Calculated properties

α-cristobalite SiO$_2$(101) slab with single (Q3) silanols at a coverage of 4.9 nm⁻², O atom (in C3H8O3V; bonded to H and V; donating an H bond to O) of the adsorbed product of the step O-VO(OiPr)2* + H2O → O-VO(OH)(OiPr)* + iPrOH (earlier: VO(OiPr)3 binds at O-H and loses OiPr as iPrOH), surface concentration Γ = 0.61 nm⁻²
functional: PBEsol ΔSCF on r2SCAN+rVV10 geometries
remark: not checked against measurements; the product may have lower forms
core-level O 1s binding-energy shift (relative to O bonded to V in gaseous VO(OiPr)3): 0.92 eV

orthorhombic-phase (100) Hf$_{0.5}$Zr$_{0.5}$O$_2$ on top of a-SiO$_2$, O atom (bonded to 1 Si at 1.70 Å, 1 Hf at 2.11 Å and 1 Zr at 2.24 Å; 2.4 Å from the defect's centre; 0.4 Å into the orthorhombic Hf0.5Zr0.5O2 from the interface) at an O vacancy with 2 La in place of Zr and Hf beside it (charge 0; 0.8 Å into the orthorhombic Hf0.5Zr0.5O2 from the interface) in a stack
functional: r2SCAN ΔSCF on HSE06 geometries
remark: atoms' shifts narrowly missed their lab check; one small model of the interface; the alloy is an ordered stand-in
core-level O 1s binding-energy shift (relative to the same atom without the defect): 0.40 eV

rhombohedral perovskite LaAlO$_3$, pair made of a missing aluminum atom and hydrogen at an interstitial site, charge -2, atom: O with 1 Al at 1.81 Å and 4 La at 2.39 to 2.77 Å, 2.0 Å from the defect
functional: HSE06 ΔSCF on r2SCAN geometries
remark: such values missed their lab check
core-level O 1s binding-energy shift (relative to the perfect crystal): -1.12 eV

HfO2/SiO2 on Si(001), O atom (bonded to 3 Hf at 1.97 to 2.08 Å; 3.0 Å from the defect's centre; 0.6 Å into the amorphous HfO2 from the SiO2/HfO2 interface nearest the channel's upper face) at an O vacancy (charge +2; 1.6 Å into the amorphous HfO2 from the SiO2/HfO2 interface nearest the channel's upper face) in a stack
functional: HSE06 ΔSCF
remark: atoms' shifts narrowly missed their lab check; one small model of the interface; includes a wider rearrangement of the stack; atoms move off their sites; the defect has rebonded away from its first site; a final state kept from drawing electrons into an empty level; not converged with the cell's size
core-level O 1s binding-energy shift (relative to the same atom without the defect): 0.00 eV

Si(100)-2×1 surface saturated with H–Si–Si–OH dimers, all oriented the same way within a row, O atom (in O2S; bonded to S, and to Si of the surface; one of 2 alike) of reacted SO2 (inserted into a surface Si-Si bond), surface concentration Γ = 0.85 nm⁻²
functional: r2SCAN ΔSCF on r2SCAN+rVV10 geometries
remark: not checked against measurements; the surface is metastable, as it has a lower form; other products may be lower
core-level O 1s binding-energy shift (relative to O bonded to S in gaseous SO2): -3.23 eV
initial-state part of the O 1s shift (relative to O bonded to S in gaseous SO2): -0.63 eV
final-state (screening) part of the O 1s shift (relative to O bonded to S in gaseous SO2): -2.60 eV

SiO$_2$ on 4H-SiC(0001) and (000-1), O atom (bonded to 3 Si at 1.89 to 1.92 Å; 0.3 Å from the defect's centre; 0.9 Å into the 4H-SiC from the interface at the Si face (0001) of 4H-SiC) at a C vacancy (charge +2; 1.3 Å into the 4H-SiC from the interface at the Si face (0001) of 4H-SiC) in a stack
functional: PBEsol ΔSCF on HSE06 geometries
remark: atoms' shifts narrowly missed their lab check; one small model of the interface; atoms move off their sites; includes this model's interface dipole
core-level O 1s binding-energy shift (relative to the mean line inside the amorphous SiO2 without the defect): 1.41 eV
initial-state part of the O 1s shift (relative to the mean line inside the amorphous SiO2 without the defect): 3.26 eV
final-state (screening) part of the O 1s shift (relative to the mean line inside the amorphous SiO2 without the defect): -1.85 eV

amorphous-phase In$_2$O$_3$, O atom (neighbours In at 2.08 Å (which has 4 O), In at 2.11 Å (5 O), In at 2.17 Å (6 O)), undefected host, quenched structure no. 7
functional: HSE06 ΔSCF on r2SCAN geometries
remark: not checked against measurements; a learned potential made the glass
core-level O 1s binding-energy shift (relative to its element's mean in the defect-free film): -0.27 eV

amorphous oxide with a metal composition of In:Ga:Zn = 10:1:1, O atom (of a hydroxyl; neighbours In at 2.13 Å (which has 5 O), In at 2.16 Å (6 O); H at 0.986 Å; 0.99 Å from the defect) at interstitial H (charge -1; as a hydroxyl; nearest metals In at 2.4 Å, In at 2.5 Å, In at 2.7 Å, In at 2.9 Å and Ga at 3.2 Å)
functional: LAK ΔSCF on r2SCAN geometries
remark: a learned potential made the glass; it may ionize in a larger cell; metals trap two of the electrons, and in HSE06 such forms are almost never as stable as charge +1; includes a lasting rearrangement of the glass; without the cell's charged background, about 0.2 eV higher per unit of positive charge
core-level O 1s binding-energy shift (relative to its element's mean in the defect-free film): 1.04 eV

amorphous Al2O3 on β-Ga2O3(-201), O atom (bonded to 3 Ga at 1.86 to 1.96 Å; 3.0 Å from the defect's centre; 3.1 Å into the β-Ga2O3 from the interface) at an O vacancy (charge 0; 3.1 Å into the β-Ga2O3 from the interface) in a stack
functional: HSE06 ΔSCF
remark: atoms' shifts narrowly missed their lab check; one small model of the interface; the glass has partly ordered
core-level O 1s binding-energy shift (relative to the mean line inside the β-Ga2O3 without the defect): -0.28 eV

amorphous In-Ga-Zn oxide (In:Ga:Zn = 1:4:1), O atom (neighbours Zn at 1.94 Å (which has 4 O), Zn at 1.95 Å (5 O), Ga at 1.97 Å (5 O), In at 2.50 Å (4 O); 3.4 Å from the defect) at an O vacancy holding one H (charge -1; as H on metal; the missing O was bonded to 1 In, 1 Ga and 1 Zn; nearest metals Ga at 1.5 Å, In at 1.8 Å, Zn at 2.3 Å, In at 3.4 Å and Ga at 3.6 Å)
functional: HSE06 ΔSCF on r2SCAN geometries
remark: not checked against measurements; a learned potential made the glass; metals trap two of the electrons, and in HSE06 such forms are almost never as stable as charge +1; without the cell's charged background, about 0.2 eV higher per unit of positive charge
core-level O 1s binding-energy shift (relative to its element's mean in the defect-free film): -0.82 eV

SiO$_2$ on (001)-oriented Si$_{0.5}$Ge$_{0.5}$ strained to match the silicon lattice, O atom (bonded to 2 Si at 1.62 to 1.64 Å with an angle of 132°; 3.1 Å from the defect's centre; 2.9 Å into the amorphous SiO2 from the interface) at an O vacancy (charge 0; 0.2 Å into the Si0.5Ge0.5 from the interface) in a stack
functional: HSE06 ΔSCF
remark: atoms' shifts narrowly missed their lab check; one small model of the interface; the alloy is an ordered stand-in
core-level O 1s binding-energy shift (relative to the same atom without the defect): 0.05 eV

amorphous SiO2 between W(110) electrodes with 1.8 more O per nm², O atom (bonded to 1 Si at 1.60 Å and 1 La at 2.20 Å with an angle of 137°; bonded to the added La; 4.5 Å into the amorphous SiO2 from the electrode's outer plane) at La on Si's site (3.0 Å into the amorphous SiO2 from the electrode's outer plane) in a stack
functional: LAK ΔSCF on r2SCAN geometries
remark: atoms' shifts narrowly missed their lab check; one small model of the interface; the stack has a lower, rebuilt form; includes a wider rearrangement of the stack; atoms move off their sites; the shift's zero is unsure by a few tenths of an eV
core-level O 1s binding-energy shift (relative to the mean line 3 to 5.5 Å from the metal in the amorphous SiO2 without the defect): -1.94 eV

amorphous HfO2 on amorphous InGaZnO4, O atom (bonded to 3 Hf at 2.09 to 2.11 Å; 2.2 Å into the amorphous HfO2 from the interface) in a stack
functional: PBEsol ΔSCF on HSE06 geometries
remark: atoms' shifts narrowly missed their lab check; one small model of the interface
core-level O 1s binding-energy shift (relative to the mean line inside the amorphous HfO2): -0.15 eV
initial-state part of the O 1s shift (relative to the mean line inside the amorphous HfO2): -0.08 eV
final-state (screening) part of the O 1s shift (relative to the mean line inside the amorphous HfO2): -0.07 eV

amorphous oxide with a metal composition of In:Ga:Zn = 3:1:2, O atom (of a hydroxyl; neighbours Zn at 2.11 Å (which has 4 O), In at 2.17 Å (5 O), In at 2.34 Å (6 O); H at 0.980 Å; 0.98 Å from the defect) at interstitial H (charge +1; as a hydroxyl; nearest metals Zn at 2.4 Å, In at 2.5 Å, Zn at 2.7 Å, In at 2.8 Å and Ga at 2.8 Å)
functional: r2SCAN ΔSCF
remark: a learned potential made the glass; without the cell's charged background, about 0.2 eV higher per unit of positive charge
core-level O 1s binding-energy shift (relative to its element's mean in the defect-free film): 2.01 eV

tetragonal SrTiO3 (I4/mcm), Au on Ti's site, charge +1, atom: O with 1 Au at 1.98 Å, 1 Ti at 2.01 Å and 4 Sr at 2.58 to 3.00 Å, 2.0 Å from the defect
functional: r2SCAN ΔSCF
remark: such values missed their lab check
core-level O 1s binding-energy shift (relative to the same site in the perfect crystal): 0.56 eV
core-level O 1s binding-energy shift (relative to the mean over O's sites in the perfect crystal): 0.55 eV
initial-state part of the O 1s shift (relative to the same site in the perfect crystal): 0.74 eV
final-state (screening) part of the O 1s shift (relative to the same site in the perfect crystal): -0.18 eV

orthorhombic-phase (100) Hf$_{0.5}$Zr$_{0.5}$O$_2$ on top of a-Al$_2$O$_3$, O atom (bonded to 1 Al at 1.77 Å, 1 Hf at 2.10 Å and 1 Zr at 2.10 Å; 4.8 Å from the defect's centre; 0.1 Å into the orthorhombic Hf0.5Zr0.5O2 from the interface) at interstitial O (charge -2; 3.4 Å into the amorphous Al2O3 from the interface) in a stack
functional: HSE06 ΔSCF
remark: atoms' shifts narrowly missed their lab check; one small model of the interface; the alloy is an ordered stand-in; includes a wider rearrangement of the stack; a lower structure may be missing
core-level O 1s binding-energy shift (relative to the mean line inside the orthorhombic Hf0.5Zr0.5O2 without the defect): -0.35 eV

amorphous InGaZn$_4$O$_7$ with an amorphous Al$_2$O$_3$ overlayer, O atom (bonded to 2 Zn at 1.89 to 1.93 Å and 1 In at 2.01 Å; 6.0 Å from the defect's centre; 6.3 Å into the amorphous InGaZn4O7 from the interface) at N on O's site with added H (charge +5; spin moment 1 μB; 6.7 Å into the amorphous InGaZn4O7 from the interface) in a stack
functional: r2SCAN ΔSCF on HSE06 geometries
remark: atoms' shifts narrowly missed their lab check; one small model of the interface; the mean of any spin-split line; includes a wider rearrangement of the stack; an unsure alignment; atoms move off their sites
core-level O 1s binding-energy shift (relative to the same atom without the defect): 0.46 eV

fluorinated wurtzite-phase ZnO(10$\bar{1}$0) carrying 11.9 F/nm², O atom (bonded to Ru, and to Zn of the surface) of intact adsorbed RuO4, surface concentration Γ = 0.75 nm⁻²
functional: r2SCAN ΔSCF on r2SCAN+rVV10 geometries
remark: not checked against measurements; the surface is metastable, as it has a lower form; less sure, as electrons probably drifted into a level that the hole pulls down
core-level O 1s binding-energy shift (relative to O bonded to Ru in gaseous RuO4): -1.12 eV
final-state (screening) part of the O 1s shift (relative to O bonded to Ru in gaseous RuO4): -2.17 eV

a-GaZnO (Ga:Zn = 1:1), O atom (neighbours Ga at 1.79 Å (which has 4 O), Zn at 1.96 Å (4 O), Zn at 1.99 Å (4 O)), undefected host, quenched structure no. 4
functional: r2SCAN ΔSCF
remark: not checked against measurements; a learned potential made the glass
core-level O 1s binding-energy shift (relative to its element's mean in the defect-free film): -0.56 eV

amorphous In-Ga-Zn oxide (In:Ga:Zn = 1:3:2), O atom (neighbours Ga at 1.85 Å (which has 4 O), Ga at 1.90 Å (4 O), Zn at 2.19 Å (5 O), Ga at 2.26 Å (5 O); 3.11 Å from the defect) at an O vacancy with one H 3.9 Å away (charge -1; as H on metal; the missing O was bonded to 1 Ga and 3 Zn; the metals nearest to the vacant site are Ga at 1.6 Å, Zn at 1.6 Å, Ga at 2.0 Å, Ga at 3.2 Å and Ga at 3.3 Å)
functional: r2SCAN ΔSCF
remark: not checked against measurements; a learned potential made the glass; it may ionize in a larger cell; metals trap two of the electrons, and in HSE06 such forms are almost never as stable as charge +1; without the cell's charged background, about 0.2 eV higher per unit of positive charge
core-level O 1s binding-energy shift (relative to its element's mean in the defect-free film): -0.03 eV

amorphous In$_2$O$_3$ with an amorphous HfO$_2$ overlayer, O atom (bonded to 2 In at 2.11 to 2.16 Å and 2 Hf at 2.20 to 2.25 Å; 2.4 Å from the defect's centre; 0.2 Å into the amorphous In2O3 from the interface) at an O vacancy (charge 0; 1.3 Å into the amorphous In2O3 from the interface) in a stack
functional: r2SCAN ΔSCF on HSE06 geometries
remark: atoms' shifts narrowly missed their lab check; one small model of the interface
core-level O 1s binding-energy shift (relative to the mean line inside the amorphous In2O3 without the defect): 0.44 eV

Ti$_3$AlC(001)/amorphous HfO$_2$/Ti$_3$AlC(001), O atom (bonded to 1 Ti at 2.01 Å and 2 Hf at 2.02 to 2.16 Å; 2.8 Å from the defect's centre; 2.2 Å into the amorphous HfO2 from the electrode's outer plane) at C on O's site (0.4 Å outside the electrode's outer plane) in a stack
functional: PBEsol ΔSCF on r2SCAN geometries
remark: atoms' shifts narrowly missed their lab check; one small model of the interface; includes a wider rearrangement of the stack; atoms move off their sites; the stack's own moments are left out; the shift's zero is unsure by a few tenths of an eV
core-level O 1s binding-energy shift (relative to the mean line 3 to 5.5 Å from the metal in the amorphous HfO2 without the defect): -0.58 eV
initial-state part of the O 1s shift (relative to the mean line 3 to 5.5 Å from the metal in the amorphous HfO2 without the defect): -0.19 eV
final-state (screening) part of the O 1s shift (relative to the mean line 3 to 5.5 Å from the metal in the amorphous HfO2 without the defect): -0.39 eV

pristine TiN (100) facet, O atom (bonded to C and Si, and to Ti of the surface; O-C 1.42 Å, O-Si 1.71 Å, O-surface Ti 2.27 Å) of intact adsorbed Si(nPr)(OMe)3, surface concentration Γ = 0.56 nm⁻²
functional: RPBE ΔSCF on r2SCAN+rVV10 geometries
remark: not checked against measurements; the hole is probably overscreened in this small cell
core-level O 1s binding-energy shift (relative to O bonded to C and Si in gaseous Si(nPr)(OMe)3, after adding the adsorbate-free surface's work function): -1.61 eV

hydroxylated hexagonal La2O3(0001), with 10.0 OH per nm², surface O atom (bonded to H and 2 La, and to Al of the adsorbate; donating an H bond to O; 0.2 Å above the adsorbate-free surface's top heavy atom) beside the adsorbed product of the step O-H* + AlEt3 → O-AlEt2* + C2H6, coverage 0.83 per nm²
functional: r2SCAN ΔSCF on r2SCAN+rVV10 geometries
remark: its lab check passed, but had no case like this; one of several forms of this termination; the surface is metastable, as it has a lower form; the substrate's O line converged slowly; the product may have lower forms; a little less sure, as it converged slowly
core-level O 1s binding-energy shift (relative to the substrate's own line): 3.00 eV
final-state (screening) part of the O 1s shift (relative to the substrate's own line): 1.48 eV

amorphous oxide with a metal composition of In:Ga:Zn = 1:3:6, O atom (neighbours Zn at 1.90 Å (which has 4 O), Zn at 1.93 Å (3 O), Zn at 1.98 Å (2 O); 2.61 Å from the defect) at an O vacancy with one H 2.9 Å away (charge -1; as H on metal; the missing O was bonded to 1 Ga and 3 Zn; the metals nearest to the vacant site are Zn at 1.7 Å, Ga at 1.7 Å, Zn at 1.7 Å, Zn at 2.6 Å and Zn at 2.9 Å)
functional: r2SCAN ΔSCF
remark: not checked against measurements; a learned potential made the glass; metals trap two of the electrons, and in HSE06 such forms are almost never as stable as charge +1; without the cell's charged background, about 0.2 eV higher per unit of positive charge
core-level O 1s binding-energy shift (relative to its element's mean in the defect-free film): -1.09 eV

amorphous InGaZnO$_4$ with an amorphous SiO$_2$ overlayer, O atom (bonded to 1 H at 0.97 Å and 2 In at 2.09 to 2.17 Å; bonded to the added H; 0.9 Å into the amorphous InGaZnO4 from the interface) at a Ga vacancy with added 3 H (charge 0; 3.0 Å into the amorphous InGaZnO4 from the interface) in a stack
functional: HSE06 ΔSCF
remark: atoms' shifts narrowly missed their lab check; one small model of the interface; includes a wider rearrangement of the stack; an unsure alignment; atoms move off their sites
core-level O 1s binding-energy shift (relative to the same atom without the defect): 1.38 eV

amorphous-phase Ga$_2$O$_3$, O atom (neighbours Ga at 1.78 Å (which has 4 O), Ga at 1.82 Å (4 O); 2.41 Å from the defect) at interstitial H (charge -1; as H on metal; nearest metals Ga at 1.6 Å, Ga at 1.8 Å, Ga at 2.8 Å, Ga at 2.9 Å and Ga at 3.0 Å)
functional: LAK ΔSCF on r2SCAN geometries
remark: not checked against measurements; a learned potential made the glass; usually not the lowest form at this charge; without the cell's charged background, about 0.2 eV higher per unit of positive charge
core-level O 1s binding-energy shift (relative to its element's mean in the defect-free film): -1.07 eV

amorphous In$_3$GaZn$_2$O$_8$ with an amorphous HfO$_2$ overlayer, O atom (bonded to 1 H at 0.97 Å and 2 Hf at 2.10 to 2.29 Å; bonded to the added H; 1.4 Å into the amorphous HfO2 from the interface) at an O vacancy with added 2 H (charge +4; 0.7 Å into the amorphous HfO2 from the interface) in a stack
functional: r2SCAN ΔSCF on HSE06 geometries
remark: atoms' shifts narrowly missed their lab check; one small model of the interface; includes a wider rearrangement of the stack; the passivant doesn't stay bonded at the defect
core-level O 1s binding-energy shift (relative to the same atom without the defect): 2.46 eV

amorphous SiO$_2$ with an amorphous HfO$_2$ overlayer, O atom (bonded to 2 Si at 1.71 to 1.72 Å and 1 Hf at 2.32 Å; 6.2 Å from the defect's centre; 1.4 Å into the amorphous SiO2 from the interface) at interstitial H (charge +1; 1.3 Å into the amorphous HfO2 from the interface) in a stack
functional: PBEsol ΔSCF on HSE06 geometries
remark: atoms' shifts narrowly missed their lab check; one small model of the interface; includes a wider rearrangement of the stack
core-level O 1s binding-energy shift (relative to the same atom without the defect): 0.26 eV
initial-state part of the O 1s shift (relative to the same atom without the defect): 0.32 eV
final-state (screening) part of the O 1s shift (relative to the same atom without the defect): -0.06 eV

amorphous oxide with a metal composition of In:Ga:Zn = 1:2:1, O atom (neighbours Ga at 1.89 Å (which has 4 O), Ga at 1.92 Å (3 O), Ga at 1.98 Å (5 O); 2.08 Å from the defect) at an O vacancy with one H 2.4 Å away (charge -1; as H on metal; the missing O was bonded to 3 Ga; the metals nearest to the vacant site are Ga at 1.4 Å, Zn at 2.0 Å, Ga at 2.3 Å, Zn at 3.0 Å and Ga at 3.2 Å)
functional: HSE06 ΔSCF on r2SCAN geometries
remark: not checked against measurements; a learned potential made the glass; metals trap two of the electrons, and in HSE06 such forms are almost never as stable as charge +1; without the cell's charged background, about 0.2 eV higher per unit of positive charge
core-level O 1s binding-energy shift (relative to its element's mean in the defect-free film): 0.30 eV

amorphous In$_3$GaZn$_2$O$_8$ with an amorphous Al$_2$O$_3$ overlayer, O atom (bonded to 3 Al at 1.75 to 1.86 Å; 2.6 Å from the defect's centre; 4.9 Å into the amorphous Al2O3 from the interface) at an O vacancy with added H (charge +3; 4.7 Å into the amorphous Al2O3 from the interface) in a stack
functional: PBEsol ΔSCF on HSE06 geometries
remark: atoms' shifts narrowly missed their lab check; one small model of the interface; includes a wider rearrangement of the stack; atoms move off their sites; the passivant doesn't stay bonded at the defect
core-level O 1s binding-energy shift (relative to the same atom without the defect): 2.02 eV
initial-state part of the O 1s shift (relative to the same atom without the defect): 2.01 eV
final-state (screening) part of the O 1s shift (relative to the same atom without the defect): 0.01 eV

HfZrO4 (Pc), Al on Hf's site next to La on Zr's site, polar orthorhombic phase, Hf and Zr in alternate (001) planes, charge -2, atom: O with 1 Al at 1.82 Å, 1 Hf at 2.04 Å and 1 La at 2.43 Å, 1.8 Å from the defect
functional: HSE06 ΔSCF on r2SCAN geometries
remark: such values missed their lab check
core-level O 1s binding-energy shift (relative to the same site in the perfect crystal): -0.69 eV
core-level O 1s binding-energy shift (relative to the mean over O's sites in the perfect crystal): -0.93 eV